First-principles data

BaPbSn2O6 (Amm2) by GW (G0W0@PBE) → calculated Eg^dir 2.326 eV
Cd2SSe (P3m1) by MACE-MPA-0 (machine-learned potential) → formation enthalpy -0.64 eV/atom